First-principles data

[OFR2] tetragonal HfZr4CN4 (I4mm), lead-for-zirconium substitution (site 3 of 4), substitution level 1/20: density of states within about 0.4 eV of the Fermi level = 0.280 states/eV per atom
[HISS] (100)-oriented tetragonal NaMg2InSe4 surface (I-42m), 9.4 Å slab: calculated band gap = 2.5 eV
[DFT-PBEsol] CoPdAs6 (C2/m), neutral As vacancy (site 2 of 4), 32-atom cell, from the pure elements: formation energy = 2.0 eV
[optB86b-vdW] (101)-oriented tetragonal Pb2SSe surface (I41/amd), 10.7 Å slab: electron affinity = 3.6 eV
[DFT (LDA)] monoclinic W2STe3 (Pm), freestanding sheet, 2L: density of states within about 0.2 eV of the Fermi level = 0.210 states/eV per atom
[HSEsol] (010)-oriented orthorhombic Hf6CoPd2 surface (Amm2), 20.6 Å slab: density of states within about 0.2 eV of the Fermi level = 0.744 states/eV per atom
[SevenNet-l3i5+D3(BJ) (machine-learned potential)] tetragonal Ca2CuSb (I4/mmm): volume = 24 Å³ per atom
[DFT (LDA)] WCo2Al (P4/mmm), (110) surface, 7.6 Å film: work function = 5.0 eV
[DFT-HSE06] (110)-oriented tetragonal Ca2PdIn surface (P4/mmm), 7.4 Å slab (remark: doubtful: it includes the strain energy of another functional's geometry): surface energy = 0.7 J/m²
[DFT-PBEsol] (110)-oriented tetragonal FeNiZn2 surface (P4/mmm), 3.7 Å slab: surface energy = 1.8 J/m²
[DFT-HSE06] thortveitite-type scandium pyrogermanate (C2/m), boron-for-germanium substitution, substitution level 1/6: substitution energy = 1.1 eV
[DFT-PBEsol] rhombohedral Na3TeF (R-3m), selenium-for-tellurium substitution, substitution level 1/7: calculated widest gap near the Fermi level = 2.172 eV, calculated gap between filled and empty levels = 2.172 eV